DFT results

Formula; Symmetry; Case; Theory; Remark; m_e* [m_0]
Rb2SBr4; I4/mmm; +3% [100]/[001] shear strain; DFT-HSE06; -; 0.70
Sr2ScAuO6; Fm-3m; P = 6 GPa; mTASK; doubtful; 0.45
BeCd5S2Te4; P3m1; -; TASK; -; 0.20
Sc2BiSbS6; Cm; -; r2SCAN+D3(BJ); -; 0.81
CdI2-type hafnium disulfide; -; uniaxial [0001] strain of -2%; vdW-DF-C09; -; 0.54
C2HgN2Se2; P21/c; -3% uniaxial strain along [010]; rVV10; -; 0.95
CdAl4Sb4Se; R3m; +1.2% uniaxial strain along [11-20]; DFT-r2SCAN; -; 0.15
K2BaSiSe4; I-42m; -; rSCAN; -; 0.31